According to HSE, a Si atom (bonded to 3 Si at 2.33 to 2.34 Å; 0.0 Å from the defect's centre; 0.8 Å into the Si from the interface) at a Si dangling bond (backed by three Si, a centre of the Pb family) (charge 0; spin moment 1 μB; 0.8 Å into the Si from the interface) in a stack of SiO2 on Si(111) (remark: one small model of the interface) has a ground-state intrinsic atomic orbital (IAO) charge on the silicon atom of -0.01 e.
At the HSE level, a Si atom (bonded to 4 C at 1.83 to 1.90 Å; 1.8 Å from the defect's centre; 1.4 Å into the 4H-SiC from the interface at the C face (000-1) of 4H-SiC) at a C dangling bond (backed by three Si) (charge 0; spin moment 1 μB; 1.0 Å into the 4H-SiC from the interface at the C face (000-1) of 4H-SiC) in a stack of model 4 of SiO2 on polar 4H-SiC surfaces (remark: one small model of the interface) shows a ground-state intrinsic atomic orbital (IAO) charge on the silicon atom of 1.06 e.